DFT results

Compound	Space group	System	Method	Remark	Ionization potential [eV]
Hf2PtSe4Te2	-	neutral Te vacancy (next to 3 Hf) in a sheet, 27-atom cell	HSE06	doubtful	5.45
Te$_{2}$O$_{3}$F$_{2}$	P$\bar{1}$	freestanding sheet, 1 ML	LDA	-	7.57
InGaTe2	-	Zn substituting for In in a sheet, 1 in 9	HSE06	doubtful	5.59
NbSe$_{2}$Br$_{2}$	C2/m	freestanding sheet, 2 layers thick	LDA	-	5.39
In3Al2AsSb4	C2	(100) surface, 19.8 Å film	HISS	-	5.23
alpha-Na$_{2}$UO$_{4}$	-	(100) face, d$_{slab}$ = 8.5 Å	HSE06	-	6.72
Cd$_{6}$SSe$_{5}$	P31m	(10$\bar{1}$0) face, d$_{slab}$ = 19.2 Å	PBEsol	-	5.74
K2NiF4	I4/mmm	(001) surface, 13.0 Å film	HSE06	not the ground state	5.95
LaVNiP$_{2}$	I$\bar{4}$m2	(100) face, d$_{slab}$ = 3.8 Å	HSE06	-	4.12
NbS$_{2}$Br$_{2}$	C2/m	freestanding sheet, 3 layers thick	MVS	-	5.93
double perovskite MgLa$_{2}$IrO$_{6}$	-	(010) face, d$_{slab}$ = 8.4 Å	r2SCAN	-	4.52
Ag2SiS3	Cmc21	(100) surface, 11.4 Å film	HLE17	-	7.28